Calculated properties

compound, case, theory, remark, "average ICOHP of intact back bonds to Si and Ti before modification, for surface Ti that bonds to 1 added O [eV]", "ICOHP_avg of unbroken back bonds to Si and Ti (modified surface, surface Ti bonded to 1 added O) [eV]"
restructured form of adsorbate-free C54-TiSi₂(001) after adsorbing 7.7 O per nm², 1.57 nm² cell, r2SCAN+rVV10, "a rebuilt layer, which a real surface needn't reach; from a provisional projection", -1.75, -1.61